First-principles data

Q: What does GGA-PBEsol give for Ba2ZrTiO6 (P4/mmm) (-2% uniaxial strain along [110])?
A: The energy relative to the unstrained cell is 5.146 meV/atom and the uniaxial stress, positive in tension is -6.120 GPa.

Task: estimate the PET-MAD-S 1.6 (machine-learned potential) result for MgO (R-3m, rhombohedral) (ε_biax = +1.5% in the (0001) plane).
Answer: energy relative to the unstrained cell 5.239 meV/atom and mean in-plane stress, positive in tension 5.788 GPa